Simulation summary

DFT-r2SCAN run on YMnWO₆ [Pna2₁, orthorhombic] (remark: the magnetic order is undecided) finished: net magnetic moment = 0.4 μB/atom
DFT-r2SCAN run on V₂TeO₇ (010) surface [P2₁2₁2₁, orthorhombic] (remark: perhaps lowered by a distortion) finished: surface energy = 0.3 J/m2
DFT-r2SCAN run on Ta2NbSnC2 [P63/mmc] finished: net magnetic moment = 0.0 μB/atom
G0W0@r2SCAN (with r2SCAN's spin-orbit coupling added) run on Ba₃BiO₅ [Cm, monoclinic] finished: calculated least direct gap by G0W0 with spin-orbit coupling = 3.62 eV, calculated excess of the least direct gap over the band gap by G0W0 with spin-orbit coupling = 0.31 eV
DFT-r2SCAN run on Ti4C3N [I4/mmm] finished: net magnetic moment = 0.0 μB/atom
DFT-r2SCAN run on MoO₃ [P4/nmm, tetragonal] finished: net magnetic moment = 0.0 μB/atom
DFT-r2SCAN run on ordered MoSn₁₅Ge₇.₅Si₇.₅Sb [P1, triclinic] finished: largest atomic moment = 2.09 μB, magnetisation = 0.00 T, lead of parallel spins over the best other order = -6 meV per magnetic atom
DFT-PBEsol run on Ca2BiScO6 [P21/c] finished: volume = 13 Å³/atom
HSEsol run on Mg₃Cd₄Zn₈SnSe₁₆ [Pm, monoclinic] finished: formation energy = -0.9 eV/atom
DFT-r2SCAN run on TaNi2Ir [Cmcm], (001) surface, no spin finished: surface energy = 2.5 J/m2
DFT-HSE06 run on Nd2Ge3O9 [P-1], carriers: electrons (remark: without spin-orbit coupling) finished: electron mass in HSE06, in the lightest direction = 0.39 mₑ, electron mass in HSE06, in the heaviest direction = 0.53 mₑ, assured density-of-states mass of the electrons in HSE06 = 0.42 mₑ, complexity factor of the electrons in HSE06 = 1, assured complexity factor of the electrons in HSE06 = 1, least vertical distance from the electrons' band to the next, near its edge, in HSE06 = 1.51 eV
DFT-r2SCAN run on K2GeAs2 [Ibam] finished: formation energy = -0.5 eV/atom
DFT-HSE06 run on K2ZnO2 [Ibam] finished: calculated least direct gap = 3.82 eV
DFT-r2SCAN run on Hf2BBi2 [P-3m1] finished: net magnetic moment = 0.0 μB/atom
DFT-r2SCAN run on Nd3Ni7B2 [P63/mmc] (remark: 4f levels left out) finished: calculated band gap = 0.0 eV
r2SCAN+rVV10 run on ZnBe₃Se₄ [Pm, monoclinic] finished: density = 4.61 g/cm³, energy above competing phases = 29 meV/atom, cohesive energy = 3.90 eV/atom